First-principles data

SiH2(NEt2)2 adsorbed on bare monoclinic HfO2(-111) (molecular adsorption, coverage 0.57 nm⁻²) was studied in r2SCAN+rVV10, where its shortest bond from adsorbate N to surface Hf equals 2.46 Å, its shortest bond from adsorbate H to surface Hf equals 2.08 Å, its shortest bond from adsorbate Si to surface O equals 1.72 Å, its largest change in Si-N bond length on adsorption equals 0.124 Å, its largest change in Si-H bond length on adsorption equals 0.107 Å and its largest change in C-N bond length on adsorption equals 0.046 Å.